Calculated properties

The (021) surface of Sc₃Ni (No. 62) (no spin) was studied in DFT (r2SCAN), where its work function equals 3.45 eV.
The (010) surface of Cu₃TaSe₂S₂ (No. 31) was studied in DFT (r2SCAN), where its specific surface energy equals 0.15 J/m2.